Calculated properties

formula	space group	theory	remark	average electron effective mass [m_0]
CsRb3Ca4As2Sb2	I4mm	vdW-DF2	-	0.21
Al5P2AsSb2	R3m	PBEsol	doubtful: the gap is so narrow that the bands may be inverted	0.35
CaYAsS	R3m	r2SCAN	-	0.31
BiAl5As2Se3	#25	HSE12s+SOC	-	0.36
SnCdK2S4	#82	optB88-vdW	-	0.34
SnLa2CaO6	#146	PBEsol	-	0.62
AgGa2PTe2	I-4m2	rMGGAC	doubtful	0.15
IrNaSSe	#160	PBEsol	-	0.31
Ca4N2ClI	#166	r2SCAN+D4	-	0.57
TiSi3C4	#156	LDA	-	0.99
Mo2O2BrCl7	P1	r2SCAN+rVV10	-	1.76
LiNa2PO4	#121	PBEsol	-	0.53
SnCaNa2Cl6	#146	r2SCAN	-	1.53
CuLi4NCl2	#71	PBEsol	doubtful	0.46
BiLi2Rb	#225	PBEsol	-	0.06
Sr2PBr	#141	MS-B86bl	-	0.43
CaZn4Se5	I-4m2	TASK	-	0.21
AlMg2LiO4	#121	r2SCAN+D3(BJ)-ATM	-	0.41
MgHgIn2F10	P-1	LDA	-	0.49
KCsSe	#129	PBEsol	-	0.27
Pb4MgSe2S3	#44	PBEsol	-	0.19
Ga2LiNaSe4	#82	r2SCAN	-	0.27
AuSbO4	#15	PBEsol+D3(BJ)	doubtful	2.87
InRbS2	#166	PBEsol	-	0.20
B5As2P3	#160	r2SCAN	-	0.31
half-Heusler PtHfGe	#216	HSE06	-	0.85
Al2MgTe4	#82	LDA	-	0.39
BiCa4S2Br	#139	BEEF-vdW	-	0.42
ZnHgS2	#156	r2SCAN	-	0.10
AgGa2S3I	Cm	PBEsol	-	0.20
CaSr3Se4	#65	r2SCAN	doubtful	0.40
AlGa2YN4	#25	PBEsol	-	0.22